* InGaZnO4 (P2/m), Ir on Ga's site, with its cations ordered, in its lowest form at each charge: DD-r2SCAN (remark: not checked against measurements) relaxation volume of the defect with charge +1, electron chemical potential at the VBM 6.8 Å^3, relaxation volume ΔV_rel of the +1 charge state, Fermi energy at the conduction band edge 10.5 Å^3
* AuCu3-type LaSn3, crystal structure from r2SCAN: r2SCAN + spin-orbit coupling + Boltzmann transport with a constant mean free path (remark: the same calculation in r2SCAN missed its lab check) initial slope dρ_H/dB of the ordinary Hall resistivity at 295 K (negative if electron-like) 0.757 ×10⁻¹⁰ m³/C
* Al7BN8 (Cm), H_N, ordered alloy, 2a site coordinated by 1 B and 3 Al at an average distance of 1.83 Å: r2SCAN with HSE06 band edges (remark: such peaks were too low in GaN) Eem (radiative e⁻ capture, initial charge +1) 1.52 eV
* α-SnO (P4/nmm), H_i–V_Sn pair, charge -1, atom: Sn with 4 O at 2.12 to 2.34 Å, 3.5 Å from the defect: HSE06 ΔSCF on r2SCAN geometries (remark: such values missed their lab check, which had only other elements) binding-energy shift of the Sn 3d photoemission peak from its position in the defect-free material -0.43 eV
* (0001) surface of AlN, hydrogen-terminated away from the reaction site, reaction GaH(g) + NH2* → NH(GaH2)* (insertion in a surface bond) at a surface Al atom, 75% H coverage of the top-layer atoms, H bonded to a neighbouring Al, lateral cell area 1.00 nm²: r2SCAN+rVV10 (remark: the surface rearranged as it relaxed) length of the newly formed Ga-N bond in the product 1.83 Å, length of the newly formed Ga-H bond in the product 1.52 Å
* amorphous oxide with a metal composition of In:Ga:Zn = 1:3:2, Ga atom (with a share of the trapped electrons; neighbours O at 1.86, 1.87 and 1.89 Å; nearest metal Ga at 2.40 Å; 2.95 Å from the defect) at interstitial H (charge -1; as a hydroxyl; nearest metals Zn at 2.6 Å, In at 2.6 Å, In at 2.7 Å, Ga at 3.0 Å and Ga at 3.1 Å): LAK on r2SCAN geometries (remark: such values missed their lab check; a learned potential made the glass; metals trap two of the electrons, and in HSE06 such forms are almost never as stable as charge +1) ⁷¹Ga quadrupolar coupling constant C_Q -18.3 MHz, EFG asymmetry parameter η 0.55
* gas-phase reaction BCl3(NHMe2) → BCl3 + HNMe2: ωB97M-V//PBE0-D3(BJ) (remark: this method missed its lab check) DH_298 (bond dissociation enthalpy) 135.0 kJ/mol, G(products) − G(reactants) at 298 K and 1 bar 83 kJ/mol, G(products) − G(reactants) at 500 K and 1 bar 47 kJ/mol, G(products) − G(reactants) at 700 K and 1 bar 13 kJ/mol
* O vacancy near the interface of SiO2 on Si3N4, distance to interface 1 = 1.5 Å, in a-SiO2, Si coordination number 2: r²SCAN (remark: one site in one model; includes a wider rearrangement of the stack; the carrier is trapped on other atoms nearby; not converged with the cell's size; the same calculation in HSE06 missed its lab check) effective correlation energy U_eff at charge state +1 -1.84 eV
* indium zinc oxide (amorphous, 1 In per 5 Zn), In atom (bonded to 5 O; 3.57 Å from the defect) at an O vacancy holding one H (charge -1; as H on metal; the missing O was bonded to 3 In; nearest metals In at 2.1 Å, In at 2.1 Å, In at 2.3 Å, In at 3.5 Å and Zn at 3.5 Å): LAK on r2SCAN geometries (remark: such values missed their lab check, which had only other elements; a learned potential made the glass; it may ionize in a larger cell; metals trap two of the electrons, and in HSE06 such forms are almost never as stable as charge +1) ¹¹⁵In C_Q -168 MHz
* C2H4 adsorbed on Ru/Si-terminated CsCl-type RuSi(110): optB88-vdW//rev-vdW-DF2 (remark: the same calculation in rev-vdW-DF2 missed its lab check) chemisorption or physisorption energy (negative if bound) -0.92 eV, formation energy (reference species: CH4(g), H2(g)) 1.39 eV
* thermal ALD of Rh on Rh(111) using CpRh(COD) and H2O2, doses: 10 Pa for 2 s then 100 Pa for 10 s, with 5 s purges, cod: 1,5-cyclooctadiene: a mean-field microkinetic model on optB88-vdW//rev-vdW-DF2 (worse than guessing on published processes) (remark: this model missed its lab check; the model has no sink for the precursor's carbon, so any that stays limits growth; no sign that the precursor is stable) T_max of the ALD window (temperature scan from 50 to 400 °C) 400 °C
* clean Sb-terminated Si(001)-(2×1), reaction S (adatom) + Sb (top layer) → S (top layer) + Sb (adatom) (incorporation of an adatom), 2.36 nm² simulation cell: HSE06-D3(BJ)//r2SCAN+rVV10 (remark: not checked against measurements) E_inc (negative = favorable) 0.25 eV
* alpha-Al2O3, Na_Al, N_defect = 1e20 cm^-3, charge state -2, free-carrier scattering omitted: r2SCAN + T-matrix and Boltzmann transport (remark: this method missed its lab check on dopants that give free carriers; the defect's scattering is probably a little low) κL (⊥ c, 300 K) 33.6 W/(m K), phonon thermal conductivity parallel to the c-axis at T = 300 K 34.7 W/(m K)
* Al interstitial in a-TiSi, relaxation started from the biggest holes in the network, averaged over sites: r²SCAN (remark: not checked against measurements; a learned potential made the glass) formation energy with μ_Al = E(bulk Al) 0.57 eV
* bare W(110), reaction Mo(NtBu)2(NMe2)2 → Mo(NtBu)2(NMe2)* + NMe2* (Mo(NtBu)2(NMe2)2 = bis(tert-butylimido)bis(dimethylamido)molybdenum) at a full inhibitor layer of acetylacetone (enol) (bound by Hacac → C5H7O2* + ½ H2; 2.7 per nm²), less one molecule per cell,, 1.48 nm² cell, gas at 10 Pa: transition-state theory on rev-vdW-DF2//r2SCAN+rVV10 (remark: not checked against measurements; a product has no bond to the surface, and might desorb; its electronic state is in doubt; the product can fall back, so it assumes a further step that takes 1 s; with estimated vibrations) log10 of net reaction events per site per second at 150 °C, disregarding competing reactions -16.8, log10 of net reaction events per site per second at 250 °C, disregarding competing reactions -17.4, log10 of net reaction events per site per second at 350 °C, disregarding competing reactions -17.7
* hydroxylated hexagonal La2O3(0001) (10.0 OH/nm²), surface O atom (bonded to 2 H and 2 La; donating an H bond to O, donating an H bond to S; 0.1 Å above the adsorbate-free surface's top heavy atom) beside reacted EtSH (split into C2H5S (on La) and H (on O)), coverage 0.83 × 10¹⁴ cm⁻²: HSE06 ΔSCF on r2SCAN+rVV10 geometries (remark: its lab check passed, but had no case like this; one of several forms of this termination; the surface is metastable, as it has a lower form; other products may be lower; a little less sure, as it converged slowly) O 1s BE (vs. E_vac of the adsorbate-free surface, one-point calibration to experiment) 535.97 eV
* electron-induced breakup of a free Ti(SH) molecule into atomic titanium, the SH⁺ cation and 2 outgoing electrons: B2GP-PLYP-D3(BJ)//ωB97X-D3(BJ) (remark: not checked against measurements; a ground state's spin is unsure) thermochemical reaction threshold ΔE(0 K) 13.33 eV
* a 6-atom Mo cluster on bare TiN(111), ending in Ti, lowest flat-lying form: PBEsol (remark: the slab's magnetism may be an artefact) shortest Mo-Mo internuclear distance in the cluster 2.25 Å, d_min to surface Ti 2.54 Å, Σq_Bader over the cluster atoms -2.89 e, sum of the Hirshfeld spin moments of the cluster atoms 0.0 μ_B, E_adh, frozen free-cluster reference (positive = bound) 18.47 eV
* a Si dangling bond (backed by two Si and one O) near the interface of HfO2/SiO2 on Si(001), 0.6 Å into the Si from interface 1, the upper (001) face of Si against SiO2, total charge 0, reaction: Si• + HCl → Si-Cl + H: RPBE (remark: one path at one site in one model; the released atom ends up bonded, not free; not checked against measurements) Ea (forward) 0.44 eV
* HBr-treated TiO2 anatase (101) (bare before treatment, 0.9 HBr/nm² adsorbed), reaction HBr(g) → HBr(surface, split or whole), in-plane supercell area: 1.16 nm2: rev-vdW-DF2//r2SCAN+rVV10 (remark: not checked against measurements) cumulative average reaction energy up to this coverage, starting from zero -0.94 eV
* Mo(110), with half a layer of O in threefold hollows (2×1), Cl atom (bonded to 3 Mo of the surface) of reacted Si(nPr)Cl3 (split into C3H7Cl2Si (on O) and Cl (on Mo)), coverage 0.89 per nm²: PBEsol ΔSCF on r2SCAN+rVV10 geometries (remark: its lab check passed, but had no case like this; other products may be lower) Cl 2p3/2 binding energy (referenced to the Fermi level, calibrated to one measured line) 199.20 eV
* a-SiO2 surface, OH coverage 4.1 nm⁻², reaction O-SiHCl2* + H2O → O-SiHCl(OH)* + HCl (co-reactant's ligand exchange; following O-H* + SiHCl3 → O-SiHCl2* + HCl; the grafted Si is bonded to one O of the surface), 1.45 nm² simulation cell: transition-state theory on ωB97M-V//r2SCAN+rVV10 with a CCSD(T) cluster correction (remark: r2SCAN+rVV10 missed its lab check on barriers; one patch of a glass that a learned potential made) log10 of the rate constant in s⁻¹ from the adsorbed state at 300 °C 5.3, log10 of the rate constant in s⁻¹ from the adsorbed state at 400 °C 6.2
* precursor complex in the gas-phase ligand metathesis of Rh(CH2CHCH2)3 with Al(CH3)2Cl giving Rh(CH2CHCH2)2Cl and Al(CH2CHCH2)(CH3)2, spin-zero state: ωB97X-D3(BJ) Rh–C separation for the bond that undergoes scission in the reaction 2.18 Å, Mayer bond order (MBO) of the Rh–C bond cleaved during the reaction 1.79, Al–Cl separation for the bond that undergoes scission in the reaction 2.19 Å, Mayer bond order (MBO) of the Al–Cl bond cleaved during the reaction 0.96, rhodium–chlorine distance for the bond that the reaction forms 3.92 Å, Rh-Cl Mayer bond order (bond formed by the reaction) 0.00
* full-Heusler LiRhGa2, crystal structure from r2SCAN: r2SCAN + Boltzmann transport with a constant mean free path (remark: this method missed its lab check) initial slope dρ_H/dB of the ordinary Hall resistivity at 295 K (negative if electron-like) 0.568 ×10⁻¹⁰ m³/C